First-principles data

r2SCAN+rVV10 run on hydrogenated amorphous silicon carbonitride (SiCN:H) with 39% H (modelled as Si36N22C28H54), reaction Si-C + H2S → Si-SH + H-C of one molecule with one Si-C bond, at one 1.92 Å bond picked for a low transition state, with the attacked Si bonded to 2 N and 2 C, and the leaving C to 1 H and 3 Si at angles of 93°, 102° and 146° to the bond (remark: the glass is a bond-switching model; a higher saddle may lie on the way) finished: zero-point energy (ZPE) contribution to the transition state energy, referenced to the isolated molecule and the empty glass = 0.03 eV
r2SCAN+rVV10 run on SiO2 glass of ordinary density modelled by the bond-switching method, reaction Si-O + NH3 → Si-NH2 + H-O of one molecule with one Si-O bond, one bond chosen as representative, 1.61 Å long, coordination 4 O at the attacked Si and 2 Si at the leaving O, angle at that O 132° (remark: the glass is a bond-switching model; the attacked bond doesn't fully break) finished: zero-point energy (ZPE) contribution to the transition state energy, referenced to the isolated molecule and the empty glass = 0.03 eV, ΔZPE of reaction (vs. free molecule + bare glass) = 0.09 eV